Calculated properties

* a-InGaZnO$_{4}$, O atom (bonded to 2 Ga and 1 Zn; 3.73 Å from the defect) at interstitial H (charge +1; as a hydroxyl; nearest metals Ga at 2.5 Å, Ga at 2.6 Å, In at 2.6 Å, Ga at 2.9 Å and Zn at 3.1 Å): HSE06 on r2SCAN geometries (remark: such values missed their lab check; a learned potential made the glass) ¹⁷O C_Q 4.92 MHz
* Cu (111), bare, methoxytrimethylsilane adsorbed, 0.88 nm² cell, gas at 10 Pa: transition-state theory on optB88-vdW//r2SCAN+rVV10 (remark: not checked against measurements) log₁₀ of the equilibrium fractional surface coverage of the undissociated molecule at 250 °C, reactions excluded -7.8